compound, space group, theory, average of the 10 shortest interatomic distances from the Sr site [Å]
SrAuBiSe3, P21/m, DFT (PBEsol), 3.287